According to DFT-LDA, titanium-site tungsten in MAX-phase Ti2GaN (1-in-16 replacement) (remark: doubtful: it includes the strain energy of another functional's geometry) has a substitution energy E_sub of 2.27 eV.

At the BEEF-vdW level, aluminum-site cadmium in In4AlSb5 [I-4, tetragonal] (1-in-4 replacement) (remark: doubtful: it includes the strain energy of another functional's geometry) shows a substitution energy E_sub of 0.52 eV.

According to DFT (PBEsol), zinc-site cadmium in K2NaZnF6 [I4/m, tetragonal] (1-in-4 replacement) has a substitution energy E_sub of 1.00 eV.

At the r2SCAN+D3(BJ) level, molybdenum-site tantalum (next to 4 S and 2 Se) in MoVS3Se [P1, triclinic] (1-in-4 replacement) shows a substitution energy E_sub of -0.69 eV.

According to HSE06 hybrid DFT, oxygen-site nitrogen (next to 1 Bi and 2 Ga) in GaBiO4 [Cmmm, orthorhombic] (1-in-16 replacement) (remark: doubtful: it includes the strain energy of another functional's geometry) has a substitution energy E_sub of 4.28 eV.

At the DFT (PBEsol) level, iridium-site ruthenium (next to 8 Ir and 4 Ni) in Ir3Ni4 [I4/mmm, tetragonal] (1-in-15 replacement) shows a substitution energy E_sub of -0.02 eV.

At the MACE-MPA-0 (machine-learned potential) level, chromium-site tungsten in CaCrNiAs2 [I-4m2, tetragonal] (1-in-5 replacement) shows a substitution energy E_sub of 0.84 eV.

According to r2SCAN meta-GGA, selenium-site arsenic (site 1 of 2) in Hg4SSe3 [Pmm2, orthorhombic] (1-in-12 replacement) has a substitution energy E_sub of 1.21 eV.

At the PET-OMat-S (machine-learned potential) level, Cd substituting for Ag in Ag2HgGeSe3Te [Cm] (1 in 8) shows a substitution energy E_sub of -0.60 eV.

At the r2SCAN meta-GGA level, Ge substituting for Sb in a sheet of ScSbSe3 (1 in 4) shows a substitution energy E_sub of 0.46 eV.

At the PET-MAD-S 1.6 (machine-learned potential) level, Pb substituting for In in RbInAs [C2/m] (1 in 12) shows a substitution energy E_sub of 0.76 eV.

At the MACE-MPA-0 (machine-learned potential) level, zirconium-site vanadium in Zr3Zn3N [Fd-3m, cubic] (1-in-12 replacement) shows a substitution energy E_sub of 1.01 eV.